With r2SCAN, we obtain for AlFe3V2 (P4/mmm) a calculated E_gap of 0.0 eV.
With HSE06, we obtain for H2Li2SSe (Pmc2_1) a calculated E_gap of 4.1 eV.
Calculations on F6FrHgNa (P312) with HSE06 yield a calculated E_gap of 2.6 eV.
Calculations on CuLi2NiO4 (C2/c) with r2SCAN+U yield a calculated E_gap of 0.6 eV.
Calculations on Sc3Mg4Pd4 (Immm) with r2SCAN yield a calculated E_gap of 0.0 eV.
Calculations on Sn4V6Y (R-3m) with r2SCAN yield a calculated E_gap of 0.0 eV.
Calculations on Br7Cu2Tl3 (I4/mmm) with HSE06 yield a calculated E_gap of 0.0 eV.
Calculations on EuF8HfLi2 (I-4) with HSE06 yield a calculated E_gap of 3.2 eV.
Calculations on MnHC2O3 (P2_1/c) with HSE06 yield a calculated E_gap of 2.9 eV.
With HSE06, we obtain for YFeRhGe2 (I-4m2) a calculated E_gap of 0.0 eV.
Calculations on InAlCrF6 (C2) with HSE06 yield a calculated E_gap of 3.8 eV.
With r2SCAN, we obtain for As2Ni2PaTh (P-3m1) a calculated E_gap of 0.0 eV.